CaAlO(BO3) (space group Ccc2) | r2SCAN (remark: no self-trapped carrier was found) | electron self-trapping energy 0.00 eV
Cu2HgSnTe2Se2 (space group No. 5) | HSE06 | computed band-gap energy 0.3 eV
GeAs4Se8(100) surface (space group No. 216) | r²SCAN+rVV10 | valence band maximum below the vacuum level 5.2 eV
zinc-blende CdSe (space group F-43m), (110) surface | r²SCAN+rVV10 | semilocal EA 4.85 eV | semilocal ionization energy 5.92 eV [experiment: CdSe (P63mc): electron affinity 4.95 eV (approximate value); CdSe (wurtzite, P63mc): ionisation energy 6.62 eV ((110) face, photothreshold)]
Ag2HgSiSeS3 (space group No. 8) | r2SCAN | ion-clamped dielectric constant (r²SCAN) 7.25
CaSb4Te7 (space group No. 164) | r²SCAN+rVV10 | rigidity modulus 20 GPa | elastic modulus 50 GPa
δ′-niobium(III) nitride (space group No. 194), hydrogen in an interstitial position (H_{i}) | r2SCAN | H–host binding energy for a single guest atom -1.11 eV | partial atomic volume of a single added H atom 2.9 Å3 | change in total magnetic moment of the cell on adding one H atom 0.00 μB
beryllium telluride (BeTe) (space group No. 216) | G0W0 with spin-orbit coupling | computed band-gap energy 3.0 eV [experiment: band gap 2.8 eV (indirect)]
ZnGa2GeN4 (space group No. 31) | HSE06+D3 | formation energy per atom -0.5 eV/atom
SiTeS (space group P21/c) | r²SCAN+rVV10 | V/N 28 Å³ per atom
Ca2LuSbO6 (space group R-3) | r2SCAN | crystallographic density D_x 6.02 g/cm3 | energy relative to competing phases 27 meV per atom | cohesive energy per atom 5.73 eV/atom
Ti2InN MAX phase, dilute limit of Ag doping | r2SCAN | solution energy of Ag relative to its pure element -0.18 eV | E_sol(Ag) at the solubility limit -0.18 eV | misfit volume of Ag -1.1 Å3
Cr4OsGaC2 (space group No. 187) | r2SCAN | crystallographic density D_x 9.27 g/cm3 | energy relative to competing phases 39 meV per atom | cohesive energy per atom 5.01 eV/atom | D(E_F) 0.70 per eV per atom
Ca2SbH(001) surface (space group No. 129), against: InP | r²SCAN+rVV10 | semilocal ionization energy 3.24 eV | semilocal EA 2.49 eV
HfTi2N3 (space group P-3m1) | r2SCAN | crystallographic density D_x 8.55 g/cm3 | energy relative to competing phases 37 meV per atom | cohesive energy per atom 6.91 eV/atom | D(E_F) 0.36 per eV per atom
dirubidium molybdate (Rb2MoO4) (space group No. 12), (100) surface plane | r²SCAN+rVV10 | specific surface energy 0.3 J/m²